Simulation summary

Crystal	Symmetry	Case	Method	Remark	Result
ScGe2BiTe5	P3m1	-	rev-vdW-DF2	-	mean atomic volume 29.7 Å³/atom
trigonal Cd2Cr4CAs	P-3m1, #164	-	PBEsol	not the ground state; doubtful	DOS near EF (about ±0.2 eV) 0.990 states/eV per atom; polycrystalline shear modulus in the Voigt-Reuss-Hill approximation 88.28 GPa; Hill-averaged Young's modulus 224.5 GPa; elastic tensor component C11 287.2 GPa; elastic tensor component C12 93.04 GPa; elastic tensor component C13 106.0 GPa
orthorhombic ordered Mo0.75W0.25Te2	Imm2, #44	-	r2SCAN+rVV10	doubtful	CBM effective mass 0.50 m_0
rhombohedral Co3AlY2	R-3m, #166	-	N12	-	mean atomic volume 15.5 Å³/atom
cubic FeMn2Si	F-43m, #216	-	SevenNet-l3i5 (machine-learned potential)	-	ΔEf -0.38 eV per atom
triclinic C20Br14N4	P-1, #2	at 3 GPa	r2SCAN+D3(BJ)-ATM	-	CBM effective mass 1.53 m_0
hexagonal PdCo4Fe	P6/mmm, #191	-	rVV10	-	mL (most magnetic element) 0.068 Bohr magnetons; isotropic Poisson ratio (VRH) 0.338; longitudinal wave velocity of the polycrystalline aggregate 5.522 km s⁻¹; transverse elastic wave velocity in the polycrystal 2.730 km s⁻¹; elastic Debye temperature θD 396.2 K
AlB2-type CrB2	-	(0001) in-plane biaxial strain of +2%	PBEsol	-	magnetization M 0.10 μB/atom
tetragonal SnAl2BaO6	P4/mmm, #123	at 4 GPa	r2SCAN	-	calculated bandgap energy 0.00 eV
monoclinic RhCrV2Ta2	Cm, #8	-	PET-OMat-S (machine-learned potential)	-	bulk elastic modulus 208 GPa
rhombohedral Ga2In5PSb6	R3m, #160	-	PBEsol	-	ΔEf -0.08 eV per atom
trigonal WTiCdO6	P-31c, #163	-	PBEsol	-	mean atomic volume 12.0 Å³/atom